Calculated properties

HSE06 run on a Si dangling bond (backed by three N) with P in place of the Si near the interface of Si3N4 on the polar faces of Al0.25Ga0.75N, 5.1 Å into the amorphous Si3N4 from interface 2, the N face, (000-1), of Al0.25Ga0.75N against Si3N4 (remark: one site in one model; this method missed its lab check) finished: isotropic P-31 hyperfine coupling of the atom with the most spin (charge state +1) = 1641.2 MHz